lead titanium tin oxide (PbTi2SnO6) (#38), -0.5% uniaxial strain parallel to [100] by PBEsol -> hole mass (harmonic mean over directions) 0.517 m_e, energy relative to the unstrained cell 0.077 meV/atom, uniaxial stress, positive in tension -0.571 GPa
ReWSeS3, sheet, uniaxial strain of -2% parallel to the shortest primitive vector by TASK -> density of states within about 0.2 eV of the Fermi level 0.447 states/eV per atom